crystal & space group & system & functional & remark & ∫(ρ↑ − ρ↓) dV over the atom's Voronoi cell [electrons] \\
\hline
4H-silicon carbide & - & copper atom occupying a silicon lattice site, 4H polytype, charge -2, spin 1/2, on the hexagonal site of Si, about Cs symmetry, nucleus: Si with 4 C at 1.81 to 1.91 Å, 3.06 Å from the atom with the most spin, mean of 2 alike & r2SCAN on HSE06 geometries & - & 0.004 \\
diamond cubic Si & Fd-3m & Al on Si's site next to interstitial O, charge 0, spin 1/2, about Cs symmetry, nucleus: Si with 4 Si at 2.36 to 2.37 Å, 3.66 Å from the atom with the most spin, mean of 2 alike & r2SCAN on HSE06 geometries & this charge is never the stable one; probably depends on the cell's size; sensitive to the k-mesh & 0.022 \\